HSE06+SOC gives holes in cubic trisodium bismuthide a thermopower at 300 K for a doping level of 1e+18 cm⁻³ of -48 μV/K, a thermopower at 300 K for a doping level of 1e+19 cm⁻³ of 123 μV/K, a thermopower at 300 K for a doping level of 1e+20 cm⁻³ of 127 μV/K and a thermopower at 300 K for a doping level of 1e+21 cm⁻³ of 43 μV/K.
r2SCAN+SOC predicts that n-type conduction in CaMg2Ga2N4 (space group #8) has a thermopower at 300 K for a doping level of 1e+18 cm⁻³ of -302 μV/K, a thermopower at 300 K for a doping level of 1e+19 cm⁻³ of -128 μV/K and a thermopower at 300 K for a doping level of 1e+20 cm⁻³ of -34 μV/K.
r2SCAN+SOC predicts that holes in wolframite-type gallium orthotantalate (space group #13) has a thermopower at 300 K for a doping level of 1e+18 cm⁻³ of 762 μV/K, a thermopower at 300 K for a doping level of 1e+19 cm⁻³ of 564 μV/K, a thermopower at 300 K for a doping level of 1e+20 cm⁻³ of 368 μV/K and a thermopower at 300 K for a doping level of 1e+21 cm⁻³ of 186 μV/K.
r2SCAN+SOC gives n-type conduction in C4H14Li2O12P4 (space group #15) a thermopower at 300 K for a doping level of 1e+18 cm⁻³ of -452 μV/K, a thermopower at 300 K for a doping level of 1e+19 cm⁻³ of -259 μV/K, a thermopower at 300 K for a doping level of 1e+20 cm⁻³ of -96 μV/K and a thermopower at 300 K for a doping level of 1e+21 cm⁻³ of -20 μV/K.